Calculated properties

When the gas-phase dissociative electron attachment e⁻ + SnFBr → SnBr + F⁻ is calculated with r²SCAN-D4//ωB97X-D3(BJ) (remark: not checked against measurements), the thermochemical threshold at 0 K is 1.78 eV.

When wurtzite Al0.75Sc0.25N with Y on 16.7% of the cation sites ((0001) film at -2% biaxial strain, one quasi-random Al28Sc12Y8N48 cell, single domain) is calculated with r²SCAN+rVV10, the frozen-ion piezoelectric constant e33 is -0.63 C/m2, the e33 (internal-strain contribution) is 2.63 C/m2 and the clamped-ion elastic constant C33 is 360 GPa.

When the reaction C2H5O* + H2 → EtOH + H* at a full inhibitor layer of ethanol (bound by EtOH + OH* → C2H5O* + H2O; 4.1 per nm²) on amorphous TiO2 with 4.1 OH per nm² (1.46 nm² cell, gas at 10 Pa) is calculated with transition-state theory on optB88-vdW//r²SCAN+rVV10 (remark: r2SCAN+rVV10 missed its lab check on layers' densities and losses; one patch of a glass that a learned potential made), the Arrhenius activation energy of the surface reaction starting from the adsorbed state at 250 °C is 1.46 eV, the log10 of the first-order rate constant for reaction of the adsorbed species, in s⁻¹, at 250 °C is -4.1, the decadic logarithm of the reverse reaction rate constant, k in s⁻¹, at 250 °C is 12.1 and the log10 of the reactive sticking probability at 250 °C is -16.6.

When antipolar orthorhombic (Pbca) HfO2 with Ce on 12.5% of the cation sites, with the dopants filling adjacent cation planes in turn, normal to the polar phase's c axis (unstrained Hf28Ce4O64 supercell) is calculated with DFT-LDA (remark: not checked against measurements), the energy relative to the polar orthorhombic Pca2_1 phase is -14.4 meV per formula unit.

When the gas-phase dissociation AcOMe → CH3OC(O)CH2 + H (parent molecule: methyl acetate) is calculated with ωB97M-V//ωB97X-D3(BJ) (remark: not checked against measurements), the dissociation energy at 0 K is 4.18 eV.

When the reaction [C4H4N]* + MoCl5 → Cl* + [C4H4N]MoCl4 at a full inhibitor layer of pyrrole (bound by pyrrole + OH* → C4H4N* + H2O; 2.7 per nm²) on a-Al2O3 (7.2 OH/nm²) (lateral cell area 1.11 nm², under 10 Pa of gas) is calculated with transition-state theory on rev-vdW-DF2//r²SCAN+rVV10 (remark: not checked against measurements; from a constrained structure, not a true saddle; one patch of a glass that a learned potential made; the slab has a lower form; with estimated vibrations), the log10(r_net / s⁻¹) per site at 250 °C, competing reactions neglected is -7.5, the log10(r_net / s⁻¹) per site at 400 °C, competing reactions neglected is -6.4 and the log10(r_net / s⁻¹) per site at 550 °C, competing reactions neglected is -5.6.

We ran r²SCAN+rVV10 on an Ta_6 cluster adsorbed on the α-cristobalite SiO2(101) surface at a coverage of 4.9 single silanols/nm² (lowest in energy among the heaped or upright isomers) (remark: may include a change of the surface itself) and found that its smallest Ta-Ta separation within the cluster is 2.53 angstrom, its shortest interatomic distance to O in the surface is 2.12 angstrom, its cluster charge by Bader (QTAIM) partitioning is 1.16 e, its net spin magnetisation of the cluster by Hirshfeld partitioning is 0.1 Bohr magnetons and its adhesion energy relative to the free cluster frozen in its supported geometry (positive = bound) is 3.19 eV.

We ran RPBE on Ru [P63/mmc, No. 194] ([2-1-10] tensile test at a constant confining pressure of 4 GPa, other stresses relaxed, stress and strain measured from the hydrostatically compressed state) and found that its true stress at 1% elongation is 4.59 GPa, its true stress at 2.5% elongation is 10.7 GPa, its true stress at 5% elongation is 19.1 GPa, its true stress at 7.5% elongation is 24.8 GPa, its true stress at 10% elongation is 28.2 GPa and its true stress at 12.5% elongation is 29.0 GPa.

When a hydroxyl's O at interstitial H (charge +1) in amorphous 4:2:3 indium-gallium-zinc oxide is calculated with LAK on r²SCAN geometries (remark: such values missed their lab check; a learned potential made the glass; some sites aren't minima in HSE06; some sites include a lasting rearrangement of the glass), the mean abs(C_Q) of ¹⁷O bonded to 1 In and 2 Zn (6 sites) is 5.78 MHz.

We ran PBE0-D3(BJ) on the gas-phase reaction Ga(NiPr2)3 → Ga(NHiPr)(NiPr2)2 + propene (remark: not checked against measurements) and found that its reaction enthalpy change, ΔH_rxn (298 K) is 51.8 kJ mol⁻¹ and its entropy of reaction, ΔS_rxn (T = 298 K, P = 1 bar) is 211 J/(mol K).

We ran LAK + Boltzmann transport with a constant mean free path on LiIr [P-6m2] (r2SCAN structure) (remark: the same calculation in r2SCAN missed its lab check; so anisotropic that a polycrystal's value can lie far from the mean; numerically unsure, as it hardly conducts in one direction) and found that its Hall carrier concentration nH at 295 K (from the magnitude of the mean RH) is 5.31 ×10²² cm⁻³.

We ran r2SCAN meta-GGA on an O atom (bonded to 4 Zn; 3.19 Å from the defect) at interstitial H (charge +1; as a hydroxyl; nearest metals Zn at 2.5 Å, Zn at 2.5 Å, Zn at 2.6 Å, Zn at 2.7 Å and Zn at 2.8 Å) in In-Zn-O in the amorphous phase (In:Zn at. ratio 1:5) (remark: such values missed their lab check; a learned potential made the glass; includes a lasting rearrangement of the glass) and found that its ¹⁷O QCC (C_Q) is 3.30 MHz and its quadrupole asymmetry parameter η is 0.62.

When the gas-phase ion-pair formation e⁻ + MoCl5(NMe3) → MoCl4(NMe3)⁺ + Cl⁻ + e⁻ is calculated with B2GP-PLYP-D3(BJ)//ωB97X-D3(BJ) (remark: not checked against measurements), the thermochemical threshold at 0 K is 6.17 eV.

We ran HSE06+D3(BJ)//r²SCAN+rVV10 on a 2-atom Mo cluster on CH3-terminated Si(111), with one CH3 per top-layer Si atom (lowest-energy structure found, unreacted with the surface) (remark: the same calculation in r2SCAN+rVV10 missed its lab check; rests on an intact structure that is metastable against reacting with the surface) and found that its Eb/n relative to isolated gas-phase atoms (positive = bound) is 1.47 eV.

We ran PBEsol on rescaled r²SCAN geometries on cleavage through a sheet of W on Cu sites in the (111) plane of Cu [Fm-3m] (4.52 W per nm² or 1 per 4 primitive cells of the plane, neutral cell, cut between atomic planes 2.06 Å apart) (remark: not checked against measurements; may be of another magnetic state) and found that its change in rigid work of separation per W atom relative to the pure crystal is 0.42 eV, its rigid-block cohesive strength estimated at the separation of maximum traction in r2SCAN is 26.2 GPa and its relative change in cohesive strength vs. the pure crystal (estimated at the r2SCAN peak-stress separation) is 10.4 %.

When the gas-phase dissociative ionization e⁻ + NEt2 → NEt⁺ (rearranged) + C2H5 + 2 e⁻ (parent molecule: diethylaminyl radical) is calculated with B2GP-PLYP-D3(BJ)//ωB97X-D3(BJ) (remark: not checked against measurements), the thermochemical threshold at 0 K is 9.94 eV.

We ran CCSD(T)//ωB97X-D3(BJ) on the gas-phase dissociative ionization e⁻ + SnMe(OMe) → SnMe⁺ + OCH3 + 2 e⁻ (remark: not checked against measurements) and found that its thermochemical threshold at 0 K is 10.23 eV.

We ran r²SCAN+rVV10 on atomic H adsorbed on bare Ni(111) (coverage 1.20 per nm²) and found that its shortest H_ads–Ni_surf bond distance is 1.69 angstrom.

We ran scalar-relativistic r²SCAN on an isolated pair of neutral Mg and Sb atoms (lowest electronic state found, classical scattering by the repulsive part of the potential, Sb striking Mg at rest, by laboratory energy) (remark: not checked against measurements; the basis may hold a barely bound electron too tightly) and found that its nuclear stopping cross section at 18029 eV is 2690 eV Å².

We ran ωB97M-V//ωB97X-D3(BJ) on TaH2Cl2⁺ → H⁺ + TaHCl2 in the gas phase (remark: not checked against measurements) and found that its D(0 K) is 8.68 eV.

When gaseous SiHMeCl2 (name: dichloro(methyl)silane) is calculated with ωB97X-D3(BJ), the zero-point energy EZP is 1.350 eV, the lowest harmonic frequency is 167 cm^-1 and the highest ν_harm is 3160 cm^-1.

We ran GGA-PBEsol on rutile TiO2 with 2 Ti replaced by Al and 1 oxygen vacancy in a supercell of 8 formula units (most stable configuration found, (100)-oriented film coherently strained on RuO2, P1 symmetry, axes of the ideal rutile cell, monodomain, 0 K, fixed strain) (remark: the same calculation in r2SCAN+rVV10 missed its lab check; functionals give different space groups; the cell is polar, so this may be a frozen ferroelectric's response; r2SCAN+rVV10 missed a lab check of how strain shifts anatase's soft mode; undoped rutile TiO2 comes out much too soft) and found that its out-of-plane induced polarization at 1 MV/cm (softer sense) is 2.83 μC/cm² and its energy stored per unit volume at a through-thickness field of 1 MV/cm of the softer polarity is 1.43 J/cm³.

When Cl on Te's site in 2H-MoTe2 [P63/mmc] is calculated with HSE06 hybrid DFT, the Cl–Mo nearest-neighbour bond length for charge 0 is 2.43 angstrom and the Δr(Cl) from the lattice site, q = 0 is 0.26 angstrom.

We ran PBEsol on r²SCAN+rVV10 geometries on polar orthorhombic Pca2₁ HfO2 with La on an Hf site paired with a vacant O site at the 180° domain wall on (110) (with the tetragonal pattern reversed and the polar layers in register, charge +1, defect at (0, 0, 0) and (0.25, -0.25, 0.25) of the non-polar parent's cell, 3-fold O site, one defect per 73 Å² of wall) (remark: not checked against measurements; the wall slides freely from some places; uncorrected for its images' field, which can attract the wall) and found that its binding energy of the defect to the domain wall, positive for attraction is 1.043 eV.